Simulation summary

DFT (PBEsol) run on NaZn7O8 (P-4m2), dopants on mutually distant sites (remark: doubtful) finished: interaction energy of the pair (negative for attraction) = 0.203 eV
HSE06 hybrid DFT run on BaNb6ZnO9 (I2_12_12_1), dopants on mutually distant sites (remark: doubtful: it includes the strain energy of another functional's geometry) finished: interaction energy of the pair (negative for attraction) = 0.327 eV